Crystal, Space group, System, Method, Remark, Result
Cs2MoOCl5, I4mm, "(100) face, slab thickness = 10.7 Å", HSE12s, -, electron affinity χ 4.15 eV
HC2N3, Cmc21, -, r2SCAN+D3(BJ)-ATM, -, mean atomic volume 5.7 Å3/atom
BaCe2ZnS5, I4/mcm, "neutral Ba monovacancy, supercell size: 36 atoms", PBEsol+SOC, "doubtful: the moment doesn't fit the electron count, so bands are partly filled on this k-mesh", net magnetic moment of the simulation cell (spin only) 5.636 μB; maximum spin magnetic moment on a single atom 0.705 μB; magnitude of the largest atomic orbital magnetic moment 0.716 μB
TiMo3Te8, Cm, "I substituting for Te (site 1 of 4), 1 out of 16", hybrid DFT (HSE06), doubtful: it includes the strain energy of another functional's geometry, energy of substitution -0.35 eV
MgLu2TiO6, R-3, -, DFT (r2SCAN), doubtful, conduction-band effective mass 2.81 m0
Ca3PClIBr, Pmmm, -, DFT-PBEsol, -, isotropic aggregate V_S 2.748 km/s; Debye temperature from elastic constants 296.1 K
LaAlWO6, P312, "(11-20) face, slab thickness = 7.6 Å", r2SCAN+D3(BJ), -, computed energy gap 3.16 eV
ordered Rb1.5Na0.5MoO4, P-3m1, "Ta substituting for Mo, 1 out of 6", DFT (r2SCAN), -, a-axis length 6.140 Å; unit cell dimension c 7.916 Å; mean distance between the dopant and its 4 nearest neighbours 1.851 Å; change in cell volume per atom 0.779 %
MgSc3In, Cmcm, -, vdW-DF3-opt1, doubtful: it includes the strain energy of another functional's geometry, E_f -0.25 eV per atom
PrIr2Ge2, P4/nmm, -, DFT-PBEsol, -, "near-Fermi-level density of states (DOS, window half-width ≈ 0.2 eV) 1.662 states/eV per atom; spin polarisation of the electronic states near the Fermi level 71.11 %; maximum spin magnetic moment on a single atom 1.866 μB"
Ba4ZnHgAsP3, P1, -, DFT (r2SCAN), doubtful: it includes the strain energy of another functional's geometry, ΔE_mix vs. P1 Ba4Hg2AsP3 and P1 Ba4Zn2AsP3 8.821 meV/atom
hcp Al, P63/mmc, "Sn substituting for Al, 1 in 48", DFT-PBEsol, -, "near-Fermi-level density of states (DOS, window half-width ≈ 0.4 eV) 0.451 states/eV per atom"
CrPd3Cu3, P6_3/m, -, PET-OMat-S (machine-learned potential), not the ground state, bulk elastic modulus 141 GPa
Ta5Pd, P-1, -, DFT (r2SCAN), -, "near-Fermi-level density of states (DOS, window half-width ≈ 0.4 eV) 0.723 states/eV per atom"
Co2Pd5Ni4, P2/m, -, N12, -, "near-Fermi-level density of states (DOS, window half-width ≈ 0.4 eV) 1.341 states/eV per atom; spin polarisation of the electronic states near the Fermi level -50.21 %; maximum spin magnetic moment on a single atom 1.763 μB"
Ni9Ga3B2C, P-3m1, -, PET-OMat-S (machine-learned potential), -, highest Γ-point phonon frequency of the simulation cell 721.3 1/cm